First-principles data

- GdLu3O6 (Ia-3, No. 206): DFT-r2SCAN (remark: the magnetic order is undecided) site magnetic moment (max.) 6.85 Bohr magnetons, J_s 0.57 T, ferromagnetic stabilization energy relative to the lowest competing magnetic order 0.0 meV per magnetic atom
- V6Bi (P4/nmm, No. 129): DFT-r2SCAN site magnetic moment (max.) 1.67 Bohr magnetons, J_s 0.00 T, modulus of the electron spin polarization P(E_F) 0.00 %
- Cs2Ni2O3 (C2/m, No. 12): DFT-HSE06 site magnetic moment (max.) 1.50 Bohr magnetons, J_s 0.00 T, ferromagnetic stabilization energy relative to the lowest competing magnetic order -47 meV per magnetic atom
- BaPr2Cu2 (Cmmm, No. 65): r2SCAN+rVV10 (remark: 4f moments left out; the magnetic order is undecided) site magnetic moment (max.) 0.07 Bohr magnetons, J_s 0.02 T, modulus of the electron spin polarization P(E_F) 17 %
- Li2Ni9Si3O16 (Cm, No. 8): DFT-r2SCAN site magnetic moment (max.) 1.67 Bohr magnetons, J_s 0.00 T, ferromagnetic stabilization energy relative to the lowest competing magnetic order -84 meV per magnetic atom
- Mn3Al2Si4 (Cmcm, No. 63): DFT-r2SCAN site magnetic moment (max.) 1.48 Bohr magnetons, J_s 0.00 T, modulus of the electron spin polarization P(E_F) 0.00 %
- Ra2BaCoO4(O2) (C2/c, No. 15): r2SCAN+U site magnetic moment (max.) 2.95 Bohr magnetons, J_s 0.00 T, ferromagnetic stabilization energy relative to the lowest competing magnetic order -6 meV per magnetic atom
- TiVCo2Sb2 (I-42d, No. 122): DFT-r2SCAN site magnetic moment (max.) 1.51 Bohr magnetons, J_s 0.12 T, modulus of the electron spin polarization P(E_F) 100 %, ferromagnetic stabilization energy relative to the lowest competing magnetic order 48 meV per magnetic atom
- CuMnS2 (I-42d, No. 122): DFT-r2SCAN site magnetic moment (max.) 3.89 Bohr magnetons, J_s 0.62 T, modulus of the electron spin polarization P(E_F) 100 %, ferromagnetic stabilization energy relative to the lowest competing magnetic order 74 meV per magnetic atom
- HgNiAsO4 (P-1, No. 2): r2SCAN+U site magnetic moment (max.) 1.71 Bohr magnetons, J_s 0.00 T, ferromagnetic stabilization energy relative to the lowest competing magnetic order -6 meV per magnetic atom
- Heusler Rh2MnSn (Fm-3m): DFT-r2SCAN (remark: the magnetic order is undecided) site magnetic moment (max.) 4.09 Bohr magnetons, J_s 0.00 T, modulus of the electron spin polarization P(E_F) 0.00 %; vs experiment: saturation moment per atom = 0.775 μB (Heusler, 5 K)
- Ti2O3 (Pbcn): r2SCAN+U site magnetic moment (max.) 0.68 Bohr magnetons, J_s 0.00 T, ferromagnetic stabilization energy relative to the lowest competing magnetic order -19 meV per magnetic atom
- Ba7Ir6O19 (C2/m, No. 12): DFT-r2SCAN site magnetic moment (max.) 0.28 Bohr magnetons, J_s 0.00 T, ferromagnetic stabilization energy relative to the lowest competing magnetic order -7 meV per magnetic atom
- KNaNi2O4 (P1, No. 1): DFT-HSE06 site magnetic moment (max.) 0.83 Bohr magnetons, J_s 0.00 T, ferromagnetic stabilization energy relative to the lowest competing magnetic order -14 meV per magnetic atom
- Fe2NiH (I4mm, No. 107): DFT-r2SCAN site magnetic moment (max.) 2.78 Bohr magnetons, J_s 1.95 T, modulus of the electron spin polarization P(E_F) 47 %, ferromagnetic stabilization energy relative to the lowest competing magnetic order 53 meV per magnetic atom
- Zn2MnO3 (Cmc21): DFT-HSE06 site magnetic moment (max.) 4.06 Bohr magnetons, J_s 0.00 T, ferromagnetic stabilization energy relative to the lowest competing magnetic order -39 meV per magnetic atom
- Nb6V3O11 (P-3m1, No. 164): DFT-r2SCAN site magnetic moment (max.) 2.03 Bohr magnetons, J_s 0.00 T, ferromagnetic stabilization energy relative to the lowest competing magnetic order -193 meV per magnetic atom
- MnPdCu6 (Fm-3m): DFT-r2SCAN site magnetic moment (max.) 3.98 Bohr magnetons, J_s 0.52 T, modulus of the electron spin polarization P(E_F) 48 %, ferromagnetic stabilization energy relative to the lowest competing magnetic order 9 meV per magnetic atom
- Al4W3Re2O21 (Pc, No. 7): DFT-r2SCAN site magnetic moment (max.) 0.22 Bohr magnetons, J_s 0.02 T, modulus of the electron spin polarization P(E_F) 9 %, ferromagnetic stabilization energy relative to the lowest competing magnetic order 12 meV per magnetic atom
- CuPd4O5 (Ama2, No. 40): r2SCAN+U site magnetic moment (max.) 0.63 Bohr magnetons, J_s 0.00 T, modulus of the electron spin polarization P(E_F) 0.00 %, ferromagnetic stabilization energy relative to the lowest competing magnetic order -12 meV per magnetic atom
- Zr11VO24 (P1, No. 1): r2SCAN+U (remark: the magnetic order is undecided) site magnetic moment (max.) 0.76 Bohr magnetons, J_s 0.03 T, ferromagnetic stabilization energy relative to the lowest competing magnetic order 0.0 meV per magnetic atom
- defect chalcopyrite cobalt thiogallate: DFT-HSE06 site magnetic moment (max.) 2.54 Bohr magnetons, J_s 0.00 T, ferromagnetic stabilization energy relative to the lowest competing magnetic order -4 meV per magnetic atom
- Ru2O3F (Amm2, No. 38): SCAN site magnetic moment (max.) 0.59 Bohr magnetons, J_s 0.06 T, modulus of the electron spin polarization P(E_F) 42 %
- La2NpO4S (P4/mmm, No. 123): r2SCAN+U (remark: the magnetic order is undecided) site magnetic moment (max.) 2.69 Bohr magnetons, J_s 0.25 T, ferromagnetic stabilization energy relative to the lowest competing magnetic order 0.0 meV per magnetic atom
- Ni3Sc12N12H2 (Immm): DFT-r2SCAN (remark: the magnetic order is undecided) site magnetic moment (max.) 0.45 Bohr magnetons, J_s 0.03 T, modulus of the electron spin polarization P(E_F) 37 %, ferromagnetic stabilization energy relative to the lowest competing magnetic order 0.0 meV per magnetic atom
- TiV6O8 (I-42m, No. 121): r2SCAN+U site magnetic moment (max.) 2.17 Bohr magnetons, J_s 0.00 T, ferromagnetic stabilization energy relative to the lowest competing magnetic order -269 meV per magnetic atom
- Fe5O8 (Cmc2_1, No. 36): DFT-r2SCAN site magnetic moment (max.) 3.72 Bohr magnetons, J_s 0.00 T, ferromagnetic stabilization energy relative to the lowest competing magnetic order -276 meV per magnetic atom
- SrLaZnTl (Cmcm, No. 63): DFT-r2SCAN (remark: the magnetic order is undecided) site magnetic moment (max.) 0.18 Bohr magnetons, J_s 0.00 T, modulus of the electron spin polarization P(E_F) 0.00 %, ferromagnetic stabilization energy relative to the lowest competing magnetic order -2 meV per magnetic atom
- MoBO3 (P6_3/m, No. 176): DFT-HSE06 site magnetic moment (max.) 1.62 Bohr magnetons, J_s 0.00 T
- MgCoCr4O8 (F-43m, No. 216): r2SCAN+U site magnetic moment (max.) 2.49 Bohr magnetons, J_s 0.00 T, ferromagnetic stabilization energy relative to the lowest competing magnetic order -37 meV per magnetic atom
- TiNbVO6 (C2/m): DFT-r2SCAN site magnetic moment (max.) 1.38 Bohr magnetons, J_s 0.00 T, ferromagnetic stabilization energy relative to the lowest competing magnetic order -1 meV per magnetic atom
- Fe3Al2Si3O12 (Ia-3d, No. 230): r2SCAN+U (remark: the magnetic order is undecided) site magnetic moment (max.) 3.56 Bohr magnetons, J_s 0.00 T, ferromagnetic stabilization energy relative to the lowest competing magnetic order -2 meV per magnetic atom